Simulation summary

## (111) face of TiN with NH filling all positions of the missing next nitrogen layer, surface Ti atom (bonded to 3 N, and to O and C of the adsorbate; 0.8 Å above the adsorbate-free surface's top heavy atom) beside intact adsorbed hexafluoroacetylacetone (enol), adsorbed at an areal density of 1.08/nm²
r2SCAN ΔSCF on r2SCAN+rVV10 geometries results
remark: its lab check passed, but had no case like this; an idealized termination; a bond of the surface opens
Ti 2p3/2 binding energy shift relative to the substrate peak: 0.65 eV
Ti 2p3/2 CLS in the initial-state approximation, relative to the substrate peak: -0.27 eV
final-state component of the Ti 2p3/2 CLS (referenced to the substrate line): 0.92 eV

## H-passivated InN(0001), except at the reaction site, reaction AlCl3(g) + NH2* → NH(AlCl2)* + HCl(g) (exchange with a surface group; the two bonds swap partners) at a surface In atom, θ(H) = 3/4, H adsorbed on a neighbouring In atom, in-plane cell area 1.30 nm²
r2SCAN+rVV10 results
remark: not checked against measurements; a higher saddle may lie on the way; other bonds change too; the saddle covers only a later part of the step; the saddle may be that of another motion; the surface rearranged as it relaxed
activation energy referenced to an intermediate: 2.74 eV
energy of the transition state above the separated reactants: -0.45 eV
maximum uphill energy along the full pathway through desorption, from any state to any later one: 2.95 eV

## α-Al2O3 (No. 167), technetium incorporated on the aluminum sublattice, charge +1, spin 3/2, about C3 symmetry, nucleus: Al with 6 O at 1.82 to 2.01 Å, 2.86 Å from the atom with the most spin, mean of 3 alike
HSE06 results
²⁷Al C_Q: -2.59 MHz
EFG asymmetry (V_xx − V_yy)/V_zz: 0.26
Voronoi atomic spin population ρ: 0.003 electrons
s-projected spin magnetization within the atom's PAW sphere: 0.002 electrons

## one CO2 molecule on free-standing monolayer h-BN with a 13-atom hole (the three rings about one B) whose 9 rim atoms each carry one H, in the van der Waals well
r2SCAN+rVV10 results
centre-of-mass distance to the sheet's mid-plane: 1.79 Å
radial distance of the mass center from the surface normal through the defect center: 1.80 Å
tilt angle of the molecular axis from the sheet normal: 44 °
q_Bader(molecule): -0.02 e
minimum molecule–sheet distance d(O_mol–H_sheet): 2.63 Å
minimum molecule–sheet distance d(C_mol–N_sheet): 3.17 Å

## CH3OH on Ru(10-15) with 2.2 TMM nm⁻² preadsorbed, 1.35 nm² cell, tmm: trimethylenemethane
RPBE//rev-vdW-DF2 results
remark: the same calculation in rev-vdW-DF2 missed its lab check on clean surfaces; the layer rearranges into a lower form than its reference; the layer has a lower arrangement that the search missed; the search may have missed a lower arrangement of the layer
energy of adsorption (negative = exothermic): -0.10 eV
shift in adsorption energy vs. the clean surface (positive if weaker): 0.31 eV

## baddeleyite-type HfO2, complex of zirconium incorporated on the hafnium sublattice and interstitial copper, charge +2, spin 1/2, about C1 symmetry, nucleus: Cu with 4 O at 1.90 to 1.91 Å and 2 Hf at 2.55 Å, part of the defect and with the most spin
HSE06 results
remark: not checked against measurements
⁶³Cu quadrupole coupling constant C_Q: 17.4 MHz
EFG asymmetry (V_xx − V_yy)/V_zz: 0.08

## Sb-for-Si substitution at the (Si2O)≡Si• dangling-bond site near Al2O3 on Si(001), 0.6 Å inside the Si from interface 2, where its bottom (001) surface meets Al2O3
HSE06 results
remark: one site in one model; shallow levels aren't counted
thermodynamically stable charge state with the Fermi level at the Si valence band maximum: 0.00 e
defect charge state with the Fermi level at the Si conduction band edge: -2 e

## Co_2/Si(100)-(2×1) with each dimer capped by one OH and one H, all OH groups lying along one side of the row, lowest-energy isomer located, incl. any surface reaction
rev-vdW-DF2 results
remark: the same calculation in r2SCAN+rVV10 missed its lab check; an atom lies within the surface; it reacts with the surface, and a lower structure may well be missing
energy per metal atom referenced to the bulk phase of the metal: 1.40 eV
mean adsorption energy per atom relative to free atoms (positive = exothermic): 3.77 eV

## single-layer SnS-type Sn2SSe with upper Sn/S and lower Sn/Se atoms, geometry optimization started from a polar phase
r2SCAN results
remark: not checked against measurements
a_armchair: 4.587 Å
zigzag lattice constant: 4.044 Å
thickness d (outermost atomic plane to outermost atomic plane): 2.93 Å
armchair-axis polar displacement δ of the metal atoms: 0.499 Å
in-plane 2D polarization: 373 pC/m
V(top vacuum) − V(bottom vacuum): 0.015 V

## monoclinic Ga2O3, complex of lithium incorporated on the gallium sublattice and nitrogen incorporated on the oxygen sublattice, charge +1, at a 3-fold site of O and a 4-fold site of Ga, C1 symmetry, atom: the defect's Li, with 4 O, 1 N and 1 Ga as neighbours
r2SCAN results
single-atom spring constant k_max along the stiffest direction with all other atoms clamped: 11.3 eV/Å²
self-force constant along the middle principal axis with the rest of the lattice frozen: 5.16 eV/Å²
on-site force constant along the softest direction (all other atoms fixed): 3.49 eV/Å²

## 6-cation-layer rutile (P42/mnm) GeO2(110) slab in vacuum, unpassivated slab, 2×1 in-plane supercell, 1 Hf in place of Ge per 36 Å², dopants in the outermost cation plane
one-shot HSE06 on r2SCAN+rVV10 orbitals and geometries results
remark: not checked against measurements; the k-mesh can miss a band edge
E_vac − E_VBM at the surface closest to the dopants: 8.71 eV
VBM depth below the far-side vacuum level: 8.95 eV
χ (dopant-side surface): 5.52 eV
E_vac − E_CBM at the far surface: 5.76 eV
computed VBM–CBM gap (counting any surface states): 3.19 eV

## GaN (P63mc) with Hg on 2.78% of the Ga sites (1.2×10²¹ cm⁻³), periodic array of neutral dopants, at the undoped r2SCAN lattice, no spin-orbit coupling
TASK on r2SCAN geometries results
remark: not checked against measurements; its carriers are neither clearly free nor bound
ΔE_CBM (doped minus undoped, host cores aligned): -0.061 eV
spectral weight retained by the conduction band edge: 98 %
fraction of the conduction band edge state on mercury: 3.3 %
exchange splitting of the conduction band minimum (minority minus majority spin): 0.036 eV